First-principles data

The B–H complex (B<sub>Si</sub>–H<sub>i</sub>) in quartz (silicon(IV) oxide) (No. 154) (charge -1, spin 1/2, about C1 symmetry, nucleus: O with 2 Si at 1.60 to 1.61 Å, 2.38 Å from the atom with the most spin) was studied in DFT-HSE06 (remark: this charge is never the stable one), where its isotropic ¹⁷O hyperfine constant A<sub>iso</sub> equals -25.1 MHz, its b(¹⁷O) in A∥ = a + 2b equals -3.53 MHz, its ¹⁷O NQCC equals -5.60 MHz, its asymmetry parameter of the electric-field-gradient (EFG) tensor equals 0.12, its net spin within the atom's Voronoi cell equals 0.020 electrons and its PAW-sphere s spin population of the atom equals 0.003 electrons.

An O vacancy (V<sub>O</sub>) in theta-aluminium oxide (charge -1, spin 1/2, on the O site with 3 Al at a mean 1.79 Å, about Cs symmetry, nucleus: O with 3 Al at 1.75 to 1.90 Å, 1.9 Å from the atom with the most spin, mean of 2 alike) was studied in PBEsol on HSE06 geometries, where its isotropic ¹⁷O hyperfine constant A<sub>iso</sub> equals -52.4 MHz, its b(¹⁷O) in A∥ = a + 2b equals -2.14 MHz, its ¹⁷O NQCC equals 2.43 MHz and its net spin within the atom's Voronoi cell equals 0.026 electrons.

A C-for-O substitution (C<sub>O</sub>) in orthorhombic hafnium dioxide (No. 29) (charge +3, spin 1/2, on the O site with 4 Hf at a mean 2.18 Å, about C1 symmetry, nucleus: O with 1 C at 1.39 Å and 3 Hf at 2.18 to 2.32 Å, 1.39 Å from the atom with the most spin) was studied in PBEsol on HSE06 geometries (remark: the electron may be partly the host's own), where its isotropic ¹⁷O hyperfine constant A<sub>iso</sub> equals -6.25 MHz, its b(¹⁷O) in A∥ = a + 2b equals -14.1 MHz, its ¹⁷O NQCC equals -6.22 MHz and its net spin within the atom's Voronoi cell equals 0.090 electrons.